First-principles data

formula & case & functional & remark & result \\
\hline
regular Si–O bond near the a-SiO2/a-InGaZnO4 interface (model 2) & 0.8 Å into the amorphous SiO2 from interface 2, total charge 0, reaction: Si-O + H2 → Si-H + H-O & r2SCAN+rVV10 + transition-state theory with a kT/h prefactor & one path at one site in one model; more than one step, with one saddle converged; not checked against measurements & base-10 logarithm of the zero-point-corrected forward rate in s⁻¹ at 125 °C -10.7; base-10 logarithm of the zero-point-corrected forward rate in s⁻¹ at 400 °C -0.8; zero-point-corrected log10 of the reverse reaction rate in s⁻¹ at 125 °C 9.8; zero-point-corrected log10 of the reverse reaction rate in s⁻¹ at 400 °C 11.3 \\
a Si dangling bond (backed by three C) near the interface of SiO2 on 4H-SiC(11-20) & 0.8 Å into the 4H-SiC from interface 2, total charge 0, reaction: Si-H → bare Si + H in a nearby bond & HSE06 + transition-state theory with a kT/h prefactor & one path at one site in one model; the bonds that change differ from those named; an end point may not be fully relaxed; a higher saddle may be missing; more than one step, with one saddle converged; this method missed its lab check & base-10 logarithm of the zero-point-corrected forward rate in s⁻¹ at 125 °C -39.8; base-10 logarithm of the zero-point-corrected forward rate in s⁻¹ at 400 °C -18.1 \\
SiO2 on Si(001) (model 3) & Si dangling bond (backed by three Si, a model of the Pb1 centre) near the interface, 1.0 Å into the Si from interface 1, total charge 0, reaction: Si• + H2 → Si-H + H & RPBE + transition-state theory with a kT/h prefactor & one path at one site in one model; the same calculation in HSE06 missed its lab check & base-10 logarithm of the zero-point-corrected forward rate in s⁻¹ at 125 °C -2.3; base-10 logarithm of the zero-point-corrected forward rate in s⁻¹ at 400 °C 4.1; zero-point-corrected log10 of the reverse reaction rate in s⁻¹ at 125 °C 10.7; zero-point-corrected log10 of the reverse reaction rate in s⁻¹ at 400 °C 11.8 \\
a Si dangling bond (backed by two Si and one Ge) near the interface of nitrided SiO2 on Si0.75Ge0.25(110) strained to Si & 0.9 Å into the Si0.75Ge0.25 from interface 2, total charge 0, reaction: Si• + H2 → Si-H + H & HISS + transition-state theory with a kT/h prefactor & one path at one site in one model; the released atom ends up bonded, not free; the same calculation in HSE06 missed its lab check & base-10 logarithm of the zero-point-corrected forward rate in s⁻¹ at 125 °C -1.3; base-10 logarithm of the zero-point-corrected forward rate in s⁻¹ at 400 °C 4.7; zero-point-corrected log10 of the reverse reaction rate in s⁻¹ at 125 °C 3.7; zero-point-corrected log10 of the reverse reaction rate in s⁻¹ at 400 °C 7.7 \\